Calculated properties

tetragonal ordered Hf₀.₅Zr₀.₅Se₂ (I4̄m2, tetragonal), neutral vacancy on the Hf sublattice (V_{Hf}), 30-atom host supercell by DFT-PBEsol -> average outward displacement of the defect's nearest neighbors 0.012 angstrom, largest displacement of a host atom 0.192 angstrom
WMoSi4 (P2), neutral Mo vacancy (site 1 of 3), 36-atom cell by DFT-PBEsol -> average outward displacement of the defect's nearest neighbors -0.076 angstrom, largest displacement of a host atom 0.117 angstrom